{"formula": "CrCdSTe", "sg": "P3m1, no. 156", "case": "+1% [1-100] uniaxial strain, lateral dimensions fixed", "xc": "PBE", "DOS near EF (about ±0.2 eV) [states/eV per atom]": 0.485, "mean carrier speed at the Fermi energy [10⁵ m/s]": 3.644, "spin polarisation near the Fermi level [%]": 12.57, "highest spin moment of any atom [μB]": 3.804}
{"formula": "Mg2C2O3Te3", "sg": "C2, no. 5", "xc": "PBE0@PBE", "calculated band-gap energy [eV]": 2.64}
{"formula": "MgMnGe", "sg": "P4/nmm, no. 129", "case": "-0.75% axial strain in the [001] direction", "xc": "LAK", "net magnetic moment μ [μ_B/atom]": 1.10}
{"formula": "Nb2TiVO8", "sg": "C2/m, no. 12", "xc": "PBE", "E_form [eV per atom]": -2.67}